Simulation summary

Zn5Te4Se (I-4), Sb(Te) center | r2SCAN, against HSE06's band edges | acceptor CTL w.r.t. VBM 0.53 eV | distance of the deepest charge transition level from the closer band edge 0.53 eV | defect-related photoluminescence (PL) peak energy 1.56 eV | classical energy barrier to non-radiative capture at the defect 5.05 eV
SrTh3N4 (R-3m) | r2SCAN meta-GGA | rigidity modulus 79 GPa | Young's modulus 202 GPa
Sr2Ga2O5 (Ima2) | r2SCAN meta-GGA | magnetic moment 0.00 μB/atom
CdZnO2 (Pna2_1) | r2SCAN meta-GGA | mean atomic volume 13.9 A^3/atom
Ta (Pmma) | r2SCAN meta-GGA | area-weighted mean surface energy from the Wulff construction 2.64 J/m^2 | dominant facet family's share of the equilibrium crystal shape (ECS) area 25 % | flatness of the minimum-surface-energy crystal shape 1.04 | degree of elongation of the equilibrium particle shape 1.02 | sphericity Ψ of the equilibrium particle shape 0.95 | E_form (5 nm NP) 0.435 eV atom⁻¹; vs measured: Ta (bcc, Im-3m): mean surface energy = 2.8 J/m²
Zn10PdO12 (C2/m) | HSE06 hybrid DFT | mean atomic volume 10.2 A^3/atom
BaNbSbO6 (P312) | r2SCAN meta-GGA | mean atomic volume 15.8 A^3/atom
Pt2Ti4N3 (P-3m1), (0001) surface | r2SCAN meta-GGA | surface energy 1.14 J/m^2
Mg2RhCuSb2 (P-4m2), (112) surface | r2SCAN meta-GGA | surface energy 0.99 J/m^2
Be4ZrN4 (C2/c), carriers: holes | HSE06 with spin-orbit coupling where it matters, at 300 K | HSE06 density-of-states hole mass m_dh 2.03 m₀
Y2O2(SO4) (C2/c) | GW (G0W0 from r2SCAN) | calculated E_gap 7.94 eV
NbGe2 (Fddd) | r2SCAN meta-GGA | ρ 8.08 g/cm³ | E_coh 5.02 eV atom⁻¹ | density of states at the Fermi level 0.334 per eV per atom; vs measured: NbGe2 (CrSi2 type, P6222): density = 8.2 g/cm³ (x-ray density)